vacancy-compensated Sr-doped Pca2₁ HfO₂, Sr on 3.12% of cation sites and vacancies on 1.56% of O sites (epitaxial constraint: polar phase (111), biaxial strain +1%, orientation of lowest energy for this phase, 1 SQS, Hf₃₁SrO₆₃) was studied in r2SCAN+rVV10, where its mean Bader charge of Sr equals 1.59 e, its mean Bader charge of Hf equals 2.73 e and its mean Bader charge of O equals -1.37 e.